compound	system	method	remark	result
amorphous In-Ga oxide (In:Ga = 3:1)	O atom (neighbours Ga at 1.90 Å (which has 6 O), In at 2.15 Å (5 O), In at 2.29 Å (6 O)), defect-free, quenched sample 6, 1 eV broadening, energy scale calibrated to ZnO's measured peak	r²SCAN with half a core hole	such values missed their lab check; a learned potential made the glass	photon energy at which the O K-edge absorption cross section first reaches 0.25 Mb 530.83 eV; intensity-weighted mean energy of the O K-edge absorption (528–548 eV) 538.58 eV; position of the 1st of 3 absorption peaks at the O K edge 532.5 eV; photon energy of O K-edge absorption peak 2 of 3 534.4 eV; oxygen K-edge NEXAFS peak position (3rd peak out of 3) 539.2 eV
reaction SiH₃N(CH₃)₂* → N(CH₃)₂* + SiH₃* on Co/Si-terminated CoSi(100) precovered with 3.4 CH₂CHCH₂ per nm²	1.17 nm² cell	RPBE//rev-vdW-DF2	the layer rearranges into a higher form than its reference, and a lower one may exist; only an estimate, as no saddle converged	transition-state energy relative to the gas-phase reactant 2.80 eV; transition-state energy relative to that on the clean surface, both referenced to the gas phase 2.55 eV
amorphous In-Zn oxide (In:Zn = 5:1)	In atom (bonded to 5 O at 2.07 to 2.32 Å), defect-free, quenched sample 6	r2SCAN meta-GGA	such values missed their lab check, which had only other elements; a learned potential made the glass	C_Q (e²qQ/h) of ¹¹⁵In -247 MHz; quadrupole asymmetry parameter η 0.69
hydroxylated bixbyite In2O3(111), with 3.4 bridging OH per nm²	O atom (in CHO2; bonded to C, and to In of the surface; one of 2 alike) of the adsorbed product of the step OH* + HCOOH → O2CH* + H2O, coverage 0.56 per nm²	r²SCAN ΔSCF on r²SCAN+rVV10 geometries	the product may have lower forms	O 1s binding energy (referenced to the vacuum level of the adsorbate-free surface, calibrated to one measured line) 536.40 eV; O 1s CLS relative to the substrate component 2.53 eV; initial-state O 1s chemical shift referenced to the substrate signal 1.03 eV; O 1s final-state shift vs. the substrate line 1.50 eV